DFT results

Formula; Symmetry; Case; Theory; Remark; Result
NbCo4Al5; P4/mmm; (110) surface, 8.0 Å film; DFT-PBEsol; -; surface energy 2.34 J/m2
Li4SO3H4; Pm; -; DFT-HSE06; doubtful: the cell and its end members may not have kept one structure; energy of mixing from LiOH and LiSH in the Ama2 structure 37.86 meV/atom